[DFT (PBE)] (11-20)-oriented Hf2Zr2CN3 surface (space group #160), 6.4 Å thick film (remark: doubtful: it includes the strain energy of another functional's geometry): surface energy = 2.98 J/m2